DFT results

r2SCAN+rVV10 gives La6Ge3SeS2 (space group C2/m) a centre of gravity of the occupied Ge 4p states with respect to the Fermi energy of -0.83 eV, a 4p orbital population per Se atom (occupied states) of 4.6, a centre of gravity of the occupied Se 4p states with respect to the Fermi energy of -3.53 eV, a 3p orbital population per S atom (occupied states) of 4.7 and a centre of gravity of the occupied S 3p states with respect to the Fermi energy of -3.68 eV.
r2SCAN+rVV10 predicts that In4As3Te (space group #121) has a centre of gravity of the occupied As 4p states with respect to the Fermi energy of -4.06 eV, a 5s orbital population per Te atom (occupied states) of 1.7, a centre of gravity of the occupied Te 5s states with respect to the Fermi energy of -12.70 eV, a 5p orbital population per Te atom (occupied states) of 4.3 and a centre of gravity of the occupied Te 5p states with respect to the Fermi energy of -4.24 eV.